Simulation summary

Compound & Symmetry & Theory & ε(0) & measured \\
\hline
fluorite CdF$_2$ & - & HSEsol & 8.1 & static permittivity 8.3 (fluorite) \\
PbO & P4/nmm & r2SCAN0 & 13.6 & static permittivity 25.9 (tetragonal) \\